formula; symmetry; case; measured; functional; result
AlGa5Se6; -; atomically thin sheet; -; PBE; "lattice parameter along the a axis 6.603 Å; average nearest-neighbor distance ⟨dNN⟩ 2.477 Å; thickness d from the bottommost to the topmost atom 4.848 Å; shortest Ga–neighbor distance in the first coordination shell 2.480 Å; longest Ga bond length in the first coordination shell 2.521 Å"
La2Au4HgGe; R-3m, no. 166; -; -; PBEsol; "lattice parameter along the a axis 5.024 Å; c-axis length 24.07 Å; density ρ 12.68 g cm⁻³; average nearest-neighbor distance ⟨dNN⟩ 2.953 Å"
NbMo3Se8; Pmm2, no. 25; -; -; r2SCAN+D3(BJ); "lattice parameter along the a axis 3.345 Å; unit-cell parameter b 12.86 Å; c-axis length 5.794 Å; density ρ 6.748 g cm⁻³; average nearest-neighbor distance ⟨dNN⟩ 2.537 Å; shortest Mo–neighbor distance in the first coordination shell 2.533 Å"
L12 PtNi3; Pm-3m; -; a = 3.67 Å (cP4); PBEsol; "lattice parameter along the a axis 3.600 Å; density ρ 13.21 g cm⁻³; average nearest-neighbor distance ⟨dNN⟩ 2.546 Å"
Ag3VIrO5; P1, no. 1; -; -; PBE+U; "lattice parameter along the a axis 5.551 Å; unit-cell parameter b 7.306 Å; c-axis length 7.885 Å"
willemite-II Si3N4; -; -; Si3N4 (phase not stated): density 3.17 g/cm³ (ceramic, hot isostatically pressed, not stated); PBEsol; "lattice parameter along the a axis 6.457 Å; density ρ 3.461 g cm⁻³; average nearest-neighbor distance ⟨dNN⟩ 1.748 Å; minimum Si–neighbor distance d_min 1.748 Å"
ZrSnSi2O8; Immm; -3% biaxial strain in the (001) plane; -; PBEsol; "lattice parameter along the a axis 5.710 Å; unit-cell parameter b 6.170 Å; c-axis length 6.535 Å; density ρ 5.685 g cm⁻³; average nearest-neighbor distance ⟨dNN⟩ 1.797 Å; shortest Zr–neighbor distance in the first coordination shell 1.992 Å"
HfN; P6_3/mmc, no. 194; under 10 GPa pressure; HfN (Fm-3m) at ambient pressure: density 14 g/cm³ (theoretical density); PBEsol; "lattice parameter along the a axis 3.086 Å; c-axis length 5.321 Å; density ρ 14.57 g cm⁻³; average nearest-neighbor distance ⟨dNN⟩ 2.223 Å; shortest Hf–neighbor distance in the first coordination shell 2.223 Å; longest Hf bond length in the first coordination shell 2.223 Å"